Simulation summary

tantalum niobium silicide (TaNb2Si6) (C222, #21) by DFT (LDA) → calculated energy gap 0.00 eV
TiZn2Si (P4/mmm), +1% biaxial strain in the (001) plane by hybrid DFT (HSE06) → wavenumber of the lowest-lying optical phonon at the Brillouin zone centre (negative if imaginary) 153.6 cm⁻¹
ordered Cd0.4Mg0.6S0.4Te0.6 (R3m, #160), biaxially strained by +2% in the (0001) plane by DFT (PBEsol) → elastic strain energy 5.269 meV per atom, half-trace of the in-plane stress tensor (compression negative) 1.411 GPa
HfTi2AlB (P4/mmm) by DFT (r2SCAN) → E_form -0.43 eV atom⁻¹
Ag4CuSi (P4/mmm) by DFT (r2SCAN) → mean density of states in a window of roughly ±0.2 eV centred on EF 0.345 states/eV per atom, Drude plasma energy ħω_p averaged over directions 6.305 eV, basal-plane Drude plasma energy ħω_p 6.590 eV, c-axis Drude plasma frequency 5.692 eV, ρ × λ (directional average) 11.98 10⁻¹⁶ Ω m², product of resistivity and electron mean free path in the ab plane 11.24 10⁻¹⁶ Ω m²
lanthanum nickel ruthenium silicide (LaNiRuSi2) (I-4m2, #119) by hybrid DFT (HSE06) → calculated energy gap 0.00 eV
ordered Mg0.2Cd0.4Zn0.4S (R3m, #160) by DFT (PBEsol) → static εr 8.9
Ga2AlP2As (Imm2, #44) by DFT (r2SCAN) → lattice parameter a 3.909 Å, cell parameter along the b axis 11.73 Å, cell length c 5.529 Å, ρ 3.973 g/cm^3, average nearest-neighbor distance 2.376 Å